Calculated properties

r2SCAN with HSE06 band edges predicts that Mn on Zr's site in PbZrO3 [Pbam] (remark: this method missed its lab check on levels) has a zero phonon line (electron capture at charge 0) of 2.04 eV, a relaxation energy (electron capture at charge 0) of 1.29 eV, a mean phonon energy (electron capture at charge 0) of 68 meV, a classical barrier to nonradiative capture (electron capture at charge 0) of 0.11 eV and an emission width at 300 K (electron capture at charge 0) of 0.75 eV.

r2SCAN with HSE06 band edges predicts that aluminum-site rhenium in Ga7AlAs8 [F-43m] (an ordered alloy) has a zero phonon line (electron capture at charge +1) of 1.16 eV, a relaxation energy (electron capture at charge +1) of 0.08 eV and an emission width at 300 K (electron capture at charge +1) of 0.15 eV.

HSE06 gives aluminum-site yttrium in rhombohedral perovskite LaAlO3 a zero phonon line (electron capture at charge +1) of 5.16 eV, a relaxation energy (electron capture at charge +1) of 1.32 eV, a mean phonon energy (electron capture at charge +1) of 63 meV, a lower bound on the Huang Rhys factor (electron capture at charge +1) of 21.0, a classical barrier to nonradiative capture (electron capture at charge +1) of 2.80 eV and an emission peak if radiative (electron capture at charge +1) of 3.84 eV.

DD-RSH-CAM gives yttrium-site silver in YAl3N4 [Cm] (an ordered alloy) a zero phonon line (electron capture at charge 0) of 2.36 eV, a relaxation energy (electron capture at charge 0) of 0.57 eV, a mean phonon energy (electron capture at charge 0) of 67 meV, a lower bound on the Huang Rhys factor (electron capture at charge 0) of 8.5, a classical barrier to nonradiative capture (electron capture at charge 0) of 1.41 eV and an emission peak if radiative (electron capture at charge 0) of 1.79 eV.

r2SCAN+rVV10 with HSE06 band edges predicts that a zinc interstitial defect in orthorhombic Sb2Se3 (remark: a lower state may be missing) has a zero phonon line (electron capture at charge +1) of 0.93 eV and a relaxation energy (electron capture at charge +1) of 0.69 eV.

DD-RSH-CAM gives Nb on Si's site in HfSiO4 [I41/amd] (remark: this method missed its lab check on levels) a zero phonon line (hole capture at charge 0) of 5.72 eV, a relaxation energy (hole capture at charge 0) of 1.33 eV, a mean phonon energy (hole capture at charge 0) of 88 meV, a lower bound on the Huang Rhys factor (hole capture at charge 0) of 15.2, a classical barrier to nonradiative capture (hole capture at charge 0) of 3.63 eV and an emission peak if radiative (hole capture at charge 0) of 4.39 eV.

HSE06 predicts that Rh on Ba's site in rhombohedral BaTiO3 [R3m] has a zero phonon line (hole capture at charge 0) of 2.38 eV, a relaxation energy (hole capture at charge 0) of 2.02 eV, a mean phonon energy (hole capture at charge 0) of 39 meV and a classical barrier to nonradiative capture (hole capture at charge 0) of 0.02 eV.

r2SCAN+rVV10 with HSE06 band edges gives molybdenum-site calcium in rhombohedral MoS2 a zero phonon line (hole capture at charge -2) of 0.73 eV, a relaxation energy (hole capture at charge -2) of 0.03 eV and an emission width at 300 K (hole capture at charge -2) of 0.10 eV.